Calculations on WSeTe in #187 with r²SCAN+D3(BJ) yield a ρ of 9.447 g cm⁻³ and an average nearest-neighbor distance of 2.628 Å.
Calculations on NbW3SSe7 in #8 with r²SCAN+D3(BJ) yield a ρ of 8.290 g cm⁻³, an average nearest-neighbor distance of 2.505 Å, an a of 26.40 Å, a lattice parameter b of 3.322 Å, a c-axis length of 5.752 Å and a conventional unit-cell parameter β of 102.5 °.
With DFT (r2SCAN), we obtain for Pd3C in #167 a ρ of 10.41 g cm⁻³, an average nearest-neighbor distance of 2.064 Å, an a of 5.074 Å, a c-axis length of 14.21 Å and a mean Pd-site bond distance (CN = 2) of 2.064 Å.
Calculations on ZrTiSnS6 in #156 with r²SCAN+rVV10 yield a ρ of 3.821 g cm⁻³, an average nearest-neighbor distance of 2.522 Å, an a of 3.592 Å, a c-axis length of 17.51 Å and a mean Zr-site bond distance (CN = 6) of 2.548 Å.
Calculations on Sc6AgTeSe in #189 with DFT (r2SCAN) yield a ρ of 4.985 g cm⁻³, an average nearest-neighbor distance of 2.861 Å, an a of 7.724 Å, a c-axis length of 7.532 Å and a mean Ag-site bond distance (CN = 6) of 2.751 Å.
Calculations on Mn2Mo2Cr3Ru in Pmmm with DFT-PBEsol (remark: doubtful) yield a ρ of 9.129 g cm⁻³, an average nearest-neighbor distance of 2.516 Å, an a of 2.980 Å, a lattice parameter b of 4.122 Å, a c-axis length of 8.277 Å and a mean Mo-site bond distance (CN = 14) of 2.716 Å.
With DFT-PBEsol, we obtain for CoAu2CuBi2 in #12 a ρ of 13.47 g cm⁻³, an average nearest-neighbor distance of 2.671 Å, an a of 6.034 Å, a lattice parameter b of 12.64 Å, a c-axis length of 4.160 Å and a conventional unit-cell parameter β of 133.5 °.
Calculations on V4Te3Se5 in #6 with DFT (r2SCAN) yield a ρ of 6.300 g cm⁻³, an average nearest-neighbor distance of 2.489 Å, an a of 6.130 Å, a lattice parameter b of 3.428 Å, a c-axis length of 12.32 Å and a conventional unit-cell parameter β of 91.92 °.
With DFT (r2SCAN), we obtain for Pb5Ge2Sn3 in #44 a ρ of 7.115 g cm⁻³, an average nearest-neighbor distance of 2.818 Å, an a of 4.623 Å, a lattice parameter b of 4.650 Å, a c-axis length of 33.38 Å and a mean Pb-site bond distance (CN = 4) of 2.907 Å.
Calculations on CrPt9Au2 in #123 with DFT-PBEsol yield a ρ of 20.20 g cm⁻³, an average nearest-neighbor distance of 2.733 Å, an a of 3.915 Å, a c-axis length of 11.81 Å and a mean Au-site bond distance (CN = 12) of 2.800 Å.
With DFT (r2SCAN), we obtain for LiSr2AgP2 in #51 a ρ of 4.276 g cm⁻³ and an average nearest-neighbor distance of 2.749 Å.
With DFT-PBEsol, we obtain for Be3CdS4 in P-43m a ρ of 3.347 g cm⁻³, an average nearest-neighbor distance of 2.182 Å, an a of 5.102 Å and a mean Cd-site bond distance (CN = 4) of 2.425 Å.